{"compound": "YSI", "system": "selenium-for-sulfur substitution in a sheet, 1-in-12 replacement", "method": "PBEsol", "ionisation energy [eV]": 6.52}
{"compound": "SnGeIn4Se8", "space_group": "#160", "system": "neutral selenium vacancy (next to 3 In and 1 Sn), 28-atom simulation cell, with respect to the elemental phases", "method": "optB88-vdW", "remark": "doubtful: it includes the strain energy of another functional's geometry", "formation energy [eV]": 0.19}
{"compound": "SnRhZr6", "space_group": "#200", "system": "neutral rhodium vacancy, 32 atoms per supercell", "method": "PBEsol", "electronic density of states near the Fermi level (within about 0.4 eV) [states/eV per atom]": 1.083}
{"compound": "SrGe2As2", "space_group": "#166", "system": "atomically thin sheet, 2-layer", "method": "HSEsol", "theoretical minimum direct energy gap [eV]": 0.431}
{"compound": "Ta2ZrHfGe2", "space_group": "#107", "system": "vanadium-for-tantalum substitution, 1-in-10 replacement", "method": "r2SCAN", "unit cell dimension a [Å]": 3.846, "unit-cell edge length c [Å]": 14.79, "average nearest-neighbor distance at the 8-coordinate dopant site [Å]": 2.686, "relative change in volume per atom [%]": -1.022}
{"compound": "brownmillerite barium indate", "system": "lead-for-indium substitution (6-fold site), 1-in-8 replacement", "method": "optPBE-vdW", "remark": "doubtful", "total spin magnetic moment of the cell [μ_B]": 0.098, "maximum atom-resolved spin moment [μ_B]": 0.024}
{"compound": "ScAgTe2", "space_group": "P-3m1", "method": "r2SCAN", "atomic volume [Å³/atom]": 26.5}
{"compound": "MnMg2BaSe4", "space_group": "#11", "method": "PBEsol", "unit cell dimension a [Å]": 4.086, "unit-cell edge length b [Å]": 13.63, "unit-cell edge length c [Å]": 7.146}